Calculated properties

| Crystal | Space group | Theory | Electron band mass [m_e] |
|---|---|---|---|
| Li4CrVO6 | C2, no. 5 | r²SCAN+U | 9.70 |
| TbErSe2Br2 | Pmm2, no. 25 | r²SCAN+rVV10 | 1.00 |
| CrB2O6 | Ibam, no. 72 | r2SCAN | 5.90 |
| AgInTeSe | I212121 | r²SCAN+rVV10 | 0.07 |
| CsSrPdF6 | Imma, no. 74 | r2SCAN | 4.00 |
| K2ThTe3O12 | Pnma, no. 62 | r2SCAN | 0.55 |
| Rb-struvite (RbMgPO4·6H2O) | - | r²SCAN+rVV10 | 0.50 |
| RbInSnCl6 | P312, no. 149 | r²SCAN+rVV10 | 1.10 |
| Fr2NaAmI6 | Fm-3m, no. 225 | r²SCAN+rVV10 | 2.60 |
| Ta2Ru3Sn2 | R3m | r2SCAN | 0.34 |
| Cs3AcBi2Se6 | C2/m, no. 12 | r²SCAN+rVV10 | 0.70 |
| C9H8N2O | P21 | r²SCAN+rVV10 | 5.70 |
| RbNa2UCl6 | R3, no. 146 | r²SCAN+U | 13.00 |
| Ca2AuN | R-3m | r2SCAN | 0.19 |
| La2PbAt2 | P-3m1 | r²SCAN+rVV10 | 0.38 |
| Cs3AlSb2 | Ibam, no. 72 | r²SCAN+rVV10 | 0.25 |
| Rb2BaNp2S7 | I4/mmm, no. 139 | r²SCAN+rVV10 | 7.00 |
| Sr2NBr | R-3m | r2SCAN | 0.55 |
| C18H30N4O8S2 | P-1, no. 2 | r²SCAN+rVV10 | 3.00 |
| ThPuBr6 | R-3, no. 148 | r²SCAN+rVV10 | 16.00 |
| PbYCuO3 | Cmcm, no. 63 | r2SCAN | 0.77 |
| TlBiMn2Cl8 | P-1 | r²SCAN+U+rVV10 | 2.60 |
| Ca3Mo2O7 | Cc, no. 9 | r²SCAN+U | 8.20 |
| TlCuZrSeS2 | Cmcm, no. 63 | r2SCAN | 0.88 |